First-principles data

Compound  System  Theory  Remark  Atomic charge of Sc from Bader analysis [e]  Summed ligand Bader charge [e]  Outward shift of the Sc atom [angstrom]  Shortest Sc-surface bond distance, d_min [angstrom]  Number of surface bonds retained by the Sc atom
ScF₃ (100) facet at its site of sixfold coordination  top Sc atom (originally bonded to 6 F) carrying 3 acac (the surface has 3 F fewer), periodic surface cell, 1.62 nm² in area  r2SCAN+rVV10  a state may be metastable; crowded by its periodic images  2.26  -2.03  -0.02  1.98  4